SrZnGaGe<sub>2</sub> in No. 119 / DFT (r2SCAN) / mean Bader charge (Sr): 1.41 e / mean Bader charge (Zn): 0.05 e / mean Bader charge (Ga): -0.05 e / mean Bader charge (Ge): -0.71 e
C<sub>10</sub>H<sub>16</sub>N<sub>6</sub>O<sub>4</sub>S in No. 2 / r2SCAN+rVV10 / mean Bader charge (C): 0.49 e / mean Bader charge (H): 0.32 e / mean Bader charge (O): -1.37 e / mean Bader charge (N): -1.33 e / mean Bader charge (S): 3.37 e
Tl<sub>6</sub>PaCl<sub>12</sub> in No. 148 / r2SCAN+rVV10 / mean Bader charge (Tl): 0.78 e / mean Bader charge (Pa): 2.66 e / mean Bader charge (Cl): -0.61 e
La<sub>3</sub>Ir<sub>2</sub>B<sub>2</sub>N<sub>3</sub> in No. 139 / DFT (r2SCAN) / mean Bader charge (La): 1.79 e / mean Bader charge (Ir): -0.67 e / mean Bader charge (B): 0.89 e / mean Bader charge (N): -1.93 e
SrNb<sub>5</sub>Se<sub>8</sub> in No. 12 / DFT (r2SCAN) / mean Bader charge (Sr): 1.50 e / mean Bader charge (Nb): 1.31 e / mean Bader charge (Se): -1.01 e
Mg<sub>2</sub>CuGa<sub>2</sub> in No. 12 / DFT (r2SCAN) / mean Bader charge (Mg): 1.56 e / mean Bader charge (Cu): -0.92 e / mean Bader charge (Ga): -1.10 e
TiMoNi14 in P4/mmm / DFT (r2SCAN) / mean Bader charge (Ti): 1.46 e / mean Bader charge (Mo): 0.76 e / mean Bader charge (Ni): -0.16 e
Mg5Ag6Sn in Cmmm / DFT (r2SCAN) / mean Bader charge (Mg): 1.56 e / mean Bader charge (Ag): -1.26 e / mean Bader charge (Sn): -0.25 e
Ca4Mg3Ga in P4/mmm / DFT (r2SCAN) / mean Bader charge (Ca): 1.23 e / mean Bader charge (Mg): -1.06 e / mean Bader charge (Ga): -1.72 e
Sc2Ga3Sn3 in Pmmm / DFT (r2SCAN) / mean Bader charge (Sc): 1.45 e / mean Bader charge (Ga): -0.46 e / mean Bader charge (Sn): -0.50 e
Ca<sub>3</sub>Ni<sub>4</sub>Ge<sub>4</sub> in No. 217 / DFT (r2SCAN) / mean Bader charge (Ca): 1.37 e / mean Bader charge (Ni): -0.41 e / mean Bader charge (Ge): -0.62 e
Ba<sub>6</sub>IrO<sub>2</sub> in No. 12 / r2SCAN+rVV10 / mean Bader charge (Ba): 0.83 e / mean Bader charge (Ir): -2.04 e / mean Bader charge (O): -1.47 e
SrSnGe<sub>2</sub>S<sub>6</sub> in No. 15 / r2SCAN+rVV10 / mean Bader charge (Sr): 1.54 e / mean Bader charge (Sn): 1.14 e / mean Bader charge (Ge): 1.43 e / mean Bader charge (S): -0.92 e
Mn<sub>2</sub>NiPtSb<sub>2</sub> in No. 160 / DFT (r2SCAN) / mean Bader charge (Mn): 0.88 e / mean Bader charge (Ni): -0.59 e / mean Bader charge (Pt): -1.32 e / mean Bader charge (Sb): 0.08 e
Fe4CuZn4 in I4/mmm / DFT (r2SCAN) / mean Bader charge (Fe): 0.08 e / mean Bader charge (Cu): -0.26 e / mean Bader charge (Zn): -0.01 e
Mn2FeNi in I-4m2 / DFT (r2SCAN) / mean Bader charge (Mn): 0.33 e / mean Bader charge (Fe): -0.05 e / mean Bader charge (Ni): -0.62 e